the gas-phase reaction Ca(NEt2)2 → Ca(NEt2) + NEt2 was studied in PBE0-D3(BJ), where its interatomic distance from calcium to the nitrogen atom of the leaving ligand in the reactant equals 2.189 angstrom, its Wiberg-Mayer bond order to the leaving group (total) equals 0.36, its relaxed force constant of the dissociating bond equals 160 N/m, its q_Bader(LG), reactant (LG = leaving group) equals -0.78 e and its electronic dissociation energy with fragments kept at their geometries in the reactant equals 282 kJ mol⁻¹.